Simulation summary

cubic Sc₂O₃ in Ia3̄, No. 206, Zr–Zr complex (ZrSc–ZrSc), 0 charge state, on the scandium site with 6 oxygen neighbors between 2.08 and 2.16 Å; r2SCAN meta-GGA; Bader charge of one O atom 1.3 Å from the defect center: -1.37 e; Bader charge of one O atom 2.5 Å from the defect center: -1.39 e; O Bader charge (mean of 2 atoms, 2.7 Å from defect centre): -1.39 e; O Bader charge (mean of 3 atoms, 2.8 Å from defect centre): -1.38 e; Bader charge of one Sc atom 2.8 Å from the defect center: 2.07 e; Bader charge of one Sc atom 3.0 Å from the defect center: 1.96 e
beta-Ga₂O₃ in C2/m, No. 12, N–Li complex (NO–LiGa), charge state +3, O site with 3 Ga neighbours at 1.84–1.94 Å and Ga site with 4 O neighbours at 1.84–1.87 Å; r2SCAN meta-GGA; O Bader charge (mean of 2 atoms, 3.5 Å from defect centre): -1.29 e; Bader charge of one O atom 3.7 Å from the defect center: -1.29 e; Bader charge of one Ga atom 3.7 Å from the defect center: 1.95 e; Bader charge of one O atom 4.1 Å from the defect center: -1.29 e